Calculated properties

Nb2W2Se5Te3 in #156 by rev-vdW-DF2 → formation enthalpy -0.51 eV atom⁻¹
ordered GaP0.5As0.5 in #156 by PBE → lowest zone-center optical phonon frequency (negative if imaginary) 65.58 1/cm